Computed values

ZnTe, Va_{Te}-N_{Te}, charge +1, Cs symmetry; PBEsol at r2SCAN's lattice (remark: the structure may be metastable in r2SCAN; further local modes may be missing); average N–Zn bond length (4 bonds of the defect N, 64-site supercell, single k-point): 1.977 Å
zinc-blende ZnS in F-43m, N_{S} center, charge -1, Td symmetry; RPBE at r2SCAN's lattice; average N–Zn bond length (4 bonds of the defect N, 64-site supercell, single k-point): 1.965 Å